First-principles data

monoclinic Ge$_2$MgO$_6$Sn (001) surface (C2/c), film thickness 10.7 Å
functional: HISS
calculated min. direct gap: 4.398 eV

monoclinic LaNi$_4$Y$_2$Zn$_2$ (C2/m), Sc$_{\mathrm{Y}}$, on 1 of 8 sublattice sites
functional: PBEsol
electronic DOS in a window of about ±0.4 eV centered on the Fermi energy: 0.696 states/eV per atom

orthorhombic Mo$_2$Nb$_2$Si$_{10}$Ta (001) surface (Fmmm), film thickness 11.4 Å
functional: PBEsol
surface energy γ: 2.2 J/m^2

NaMgCuF6 (P312), neutral H interstitial, 27-atom cell
functional: PBEsol+U+D3(BJ)
net spin magnetic moment per cell: 5 μ_B
largest local magnetic moment (spin contribution): 1.108 μ_B

Nb4IrPd3Si4 (Pm), Mo substituting for Nb (site 3 of 4), 1 in 8
functional: HSE06
substitution energy: 1.1 eV

ZrGe3 (Cmcm), (001) surface, 5.7 Å film
functional: HSE06
remark: doubtful: it includes the strain energy of another functional's geometry
surface energy γ: 1.2 J/m^2

rock-salt SSr
functional: PBEsol
E$_{form}$: -2.2 eV atom⁻¹
experiment: formation enthalpy = -473 kJ/mol (298 K)

PdCuF6 (R-3), Au substituting for Cu, 1 in 4
functional: vdW-DF-C09
largest local magnetic moment (spin contribution): 0.603 μ_B

FeAlGe (I4mm), Sb substituting for Ge, 1 in 9
functional: PET-OMat-S (machine-learned potential)
substitution energy: 1.3 eV

tetragonal H$_2$Ra$_2$Te (101) surface (I4/mmm), film thickness 12.7 Å
functional: HSE06
calculated min. direct gap: 2.157 eV

orthorhombic Au$_2$GaSn$_2$ (Cmc2$_1$)
functional: MGGAC
electronic DOS in a window of about ±0.2 eV centered on the Fermi energy: 0.240 states/eV per atom

TaNb4Mo5 (P4/mmm), (110) surface, 9.0 Å film
functional: r2SCAN
remark: doubtful
electronic DOS in a window of about ±0.2 eV centered on the Fermi energy: 0.872 states/eV per atom

monoclinic HfLaN$_3$Nb (P2$_1$/m), V$_{\mathrm{La}}^{0}$, simulation box of 24 atoms
functional: HISS
electronic DOS in a window of about ±0.4 eV centered on the Fermi energy: 0.268 states/eV per atom

monoclinic F$_2$O$_2$Rb (C2/m)
functional: PBEsol
remark: without LO-TO splitting
ω$_{max}$(Γ): 1602 1/cm

tetragonal Rh$_2$Sn$_2$Sr (100) surface (P4/nmm), film thickness 4.5 Å
functional: HSE06
calculated band-gap energy: 0.0 eV

LaNiCuSi2 (P4/nmm), (100) surface, 4.1 Å film
functional: r2SCAN
vacuum work function: 2.8 eV

monoclinic Hf$_2$Se$_8$VZr (P2/m), Ta$_{\mathrm{Hf}}$ (site 1 of 2), on 1 of 4 sublattice sites
functional: rVV10
a-axis length: 6.447 Å
b lattice parameter: 3.721 Å
c lattice constant: 12.30 Å
mean dopant–neighbour distance over the 6 closest atoms: 2.650 Å
relative change in volume per atom: -0.152 %

tetragonal AlGaHf (P4/nmm)
functional: LDA
remark: without LO-TO splitting
ω$_{max}$(Γ): 342 1/cm

monoclinic OsP$_4$Ru (110) surface (P2/m), film thickness 12.6 Å
functional: BLYP
remark: doubtful: it includes the strain energy of another functional's geometry
surface energy γ: 1.0 J/m^2

orthorhombic Cu$_2$Ir$_3$Rh$_2$ (Imm2)
functional: r2SCAN
mean Ir–neighbor distance (12 nearest neighbors): 2.666 Å

hexagonal Cu$_2$Sc$_3$Zn$_3$ (P$\bar{6}$2m), Hg$_{\mathrm{Zn}}$, on 1 of 9 sublattice sites
functional: vdW-DF-C09
electronic DOS in a window of about ±0.4 eV centered on the Fermi energy: 0.802 states/eV per atom

tetragonal AuCuNi$_2$ (P4mm)
functional: BEEF-vdW
net magnetic moment μ: 0.2 μB per atom

rhombohedral Co$_8$Sc$_3$Zr (R3m), V$_{\mathrm{Co}}^{0}$ (site 2 of 4), simulation box of 36 atoms
functional: r2SCAN
remark: doubtful: the cells may be in different spin or electronic states, so their differences needn't come from the stated change
electronic DOS in a window of about ±0.4 eV centered on the Fermi energy: 1.219 states/eV per atom

lanthanum palladium gallium germanide (LaPd2GaGe) (P4/nmm), (100) facet, film 8.6 angstroms in thickness
functional: PET-OMat-S (machine-learned potential)
surface energy γ: 1.0 J/m^2